HfSi5Ge6 [P-4m2] by DFT (PBEsol) -> energy of formation 0.16 eV/atom
Ta₂Cl [C2/m] by LAK (remark: doubtful: it includes the strain energy of another functional's geometry) -> energy of formation -0.11 eV/atom